formula, system, theory, remark, result
amorphous In-Ga oxide (In:Ga = 1:5), "Ga atom (bonded to 5 O; to 4 O without the defect; 3.16 Å from the defect) at interstitial H (charge -1; as a hydroxyl; nearest metals Ga at 2.2 Å, Ga at 2.4 Å, In at 2.7 Å, In at 3.0 Å and Ga at 3.2 Å)", LAK on r2SCAN geometries, "such values missed their lab check; a learned potential made the glass; metals trap two of the electrons, and in HSE06 such forms are almost never as stable as charge +1; includes a lasting rearrangement of the glass", ⁷¹Ga C_Q 17.0 MHz
amorphous 1:3:6 indium-gallium-zinc oxide, "Ga atom (bonded to 4 O; 3.28 Å from the defect) at an O vacancy with one H 2.9 Å away (charge -1; as H on metal; the missing O was bonded to 1 Ga and 2 Zn; the metals nearest to the vacant site are Ga at 1.5 Å, Zn at 1.7 Å, Zn at 1.8 Å, Zn at 2.7 Å and Ga at 3.3 Å)", HSE06 on r2SCAN geometries, "such values missed their lab check; a learned potential made the glass; metals trap two of the electrons, and in HSE06 such forms are almost never as stable as charge +1", ⁷¹Ga C_Q 27.4 MHz
amorphous In-Ga oxide (In:Ga = 1:2), "Ga atom (bonded to 5 O at 1.85 to 2.06 Å) (the higher in coupling of 2 such), defect-free, quenched sample 5", HSE06 on r2SCAN geometries, such values missed their lab check; a learned potential made the glass, ⁷¹Ga C_Q 11.7 MHz
amorphous 1:4:1 indium-gallium-zinc oxide, "Ga atom (bonded to 4 O; 3.84 Å from the defect) at an O vacancy holding one H (charge +1; as H on metal; the missing O was bonded to 1 In, 2 Ga and 1 Zn; nearest metals Ga at 1.8 Å, Zn at 2.1 Å, Ga at 2.3 Å, In at 2.4 Å and Ga at 3.5 Å)", HSE06 on r2SCAN geometries, "such values missed their lab check; a learned potential made the glass; the sign means little, as η is near 1", ⁷¹Ga C_Q 19.4 MHz
amorphous Ga-Zn oxide (Ga:Zn = 5:1), "Ga atom (bonded to 4 O; 3.70 Å from the defect) at two interstitial H from a split H2 (charge 0; as one H on metal and a hydroxyl; the metals nearest to either H are Ga at 1.6 Å, Ga at 2.4 Å, Ga at 2.5 Å, Zn at 2.8 Å and Ga at 3.0 Å)", LAK on r2SCAN geometries, such values missed their lab check; a learned potential made the glass, ⁷¹Ga C_Q 23.7 MHz
low-density a-InGaZnO₄ model with ρ = 4.75 g·cm⁻³, "Ga atom (neighbours O at 1.84, 1.87 and 1.88 Å; H at 1.61 Å; nearest metal Zn at 3.18 Å; 1.61 Å from the defect) at an O vacancy holding two H (charge 0; as two H on metals; the missing O was bonded to 2 In, 1 Ga and 1 Zn; nearest metals In at 2.0 Å, Ga at 2.3 Å, Zn at 2.6 Å, In at 2.6 Å and Zn at 3.5 Å)", HSE06 on r2SCAN geometries, such values missed their lab check; a learned potential made the glass; includes a lasting rearrangement of the glass, ⁷¹Ga C_Q 11.2 MHz; electric field gradient asymmetry parameter 0.69
amorphous 1:2:1 indium-gallium-zinc oxide, "Ga atom (bonded to 5 O at 1.90 to 1.99 Å), pristine, quenched model 6", HSE06 on r2SCAN geometries, such values missed their lab check; a learned potential made the glass, ⁷¹Ga C_Q -13.6 MHz
amorphous 2:3:1 indium-gallium-zinc oxide, "Ga atom (bonded to 5 O; to 4 O without the defect; 3.73 Å from the defect) at interstitial H (charge +1; as a hydroxyl; nearest metals Ga at 2.5 Å, Ga at 2.6 Å, Ga at 2.6 Å, Zn at 2.7 Å and In at 2.8 Å)", LAK on r2SCAN geometries, such values missed their lab check; a learned potential made the glass, ⁷¹Ga C_Q -21.3 MHz
amorphous oxide of In and Ga in the atomic ratio 2:1, "Ga atom (bonded to 5 O; 3.58 Å from the defect) at interstitial H (charge -1; as H on metal; nearest metals In at 1.9 Å, In at 2.3 Å, Ga at 3.0 Å, Ga at 3.1 Å and In at 3.2 Å)", DFT-r2SCAN, such values missed their lab check; a learned potential made the glass; usually not the lowest form at this charge, ⁷¹Ga C_Q 13.8 MHz; electric field gradient asymmetry parameter 0.66
amorphous Ga2O3, "Ga atom (bonded to 4 O; 3.32 Å from the defect) at an O vacancy holding one H (charge -1; as H on metal; the missing O was bonded to 3 Ga; nearest metals Ga at 1.5 Å, Ga at 1.7 Å, Ga at 2.0 Å, Ga at 3.1 Å and Ga at 3.3 Å)", HSE06 on r2SCAN geometries, such values missed their lab check; a learned potential made the glass; metals trap two of the electrons, ⁷¹Ga C_Q 15.4 MHz
amorphous oxide of Ga and Zn in the atomic ratio 1:1, "Ga atom (bonded to 4 O; 3.78 Å from the defect) at interstitial H (charge -1; as a hydroxyl; nearest metals Zn at 2.4 Å, Ga at 2.4 Å, Zn at 2.4 Å, Zn at 2.6 Å and Ga at 3.2 Å)", LAK on r2SCAN geometries, such values missed their lab check; a learned potential made the glass; metals trap two of the electrons; includes a lasting rearrangement of the glass, ⁷¹Ga C_Q -13.9 MHz
amorphous 3:2:1 indium-gallium-zinc oxide, "Ga atom (bonded to 5 O; 2.56 Å from the defect) at an O vacancy with two H 2.1 and 4.1 Å away (charge +2; as one H on metal and a hydroxyl; the missing O was bonded to 1 In and 2 Ga; the metals nearest to the vacant site are Ga at 2.4 Å, In at 2.5 Å, Ga at 2.6 Å, In at 3.2 Å and In at 3.3 Å)", HSE06 on r2SCAN geometries, such values missed their lab check; a learned potential made the glass, ⁷¹Ga C_Q 12.1 MHz
amorphous oxide of Ga and Zn in the atomic ratio 1:2, "Ga atom (bonded to 4 O at 1.85 to 1.88 Å), pristine, quenched model 7", DFT-r2SCAN, such values missed their lab check; a learned potential made the glass, ⁷¹Ga C_Q 11.3 MHz; electric field gradient asymmetry parameter 0.60
amorphous 2:1:1 indium-gallium-zinc oxide, "Ga atom (with a share of the trapped electrons; neighbours O at 1.93, 1.93, 2.00 and 2.27 Å; nearest metal Ga at 2.56 Å; 1.59 Å from the defect) at an O vacancy (charge 0; the missing O was bonded to 1 In, 2 Ga and 1 Zn; nearest metals Ga at 1.6 Å, Ga at 1.6 Å, In at 2.2 Å, Zn at 2.4 Å and In at 3.7 Å)", HSE06 on r2SCAN geometries, such values missed their lab check; a learned potential made the glass, ⁷¹Ga C_Q 19.1 MHz; electric field gradient asymmetry parameter 0.61
amorphous oxide of Ga and Zn in the atomic ratio 2:1, "Ga atom (neighbours O at 1.89, 1.90, 2.08 and 2.12 Å; H at 1.63 Å; nearest metal Ga at 2.96 Å; 1.63 Å from the defect) at an O vacancy holding one H (charge -1; as H on metal; the missing O was bonded to 2 Ga and 1 Zn; nearest metals Ga at 1.6 Å, Zn at 1.8 Å, Ga at 3.1 Å, Zn at 3.4 Å and Ga at 3.5 Å)", LAK on r2SCAN geometries, such values missed their lab check; a learned potential made the glass; metals trap two of the electrons, ⁷¹Ga C_Q -23.8 MHz; electric field gradient asymmetry parameter 0.38
amorphous In-Ga-Zn oxide (In:Ga:Zn = 3:1:1), "Ga atom (bonded to 4 O at 1.82 to 1.98 Å), defect-free, quenched sample 5", HSE06 on r2SCAN geometries, such values missed their lab check; a learned potential made the glass, ⁷¹Ga C_Q 27.2 MHz